Computed values

[DFT-HSE06] TiZrWN3 (space group P-6, hexagonal) (remark: doubtful: it includes the strain energy of another functional's geometry): enthalpy of formation = -1.13 eV per atom
[CHGNet 0.3.0 (machine-learned potential)] Mg2ScSn (space group P4/mmm, tetragonal), +2.4% biaxial strain in the (001) plane: strain energy = 2.140 meV/atom, mean biaxial stress (tension positive) = 0.761 GPa
[DFT-PBEsol] Cs3KRb2Au3Cl3 (space group Cm, monoclinic): mean electronic dielectric constant ε∞ = 3.190, long-wavelength refractive index n∞ averaged over polarisation directions = 1.786
[SevenNet-0 (machine-learned potential)] Cu2ZnGeTe3S (space group Cm): volume = 25.6 Å3/atom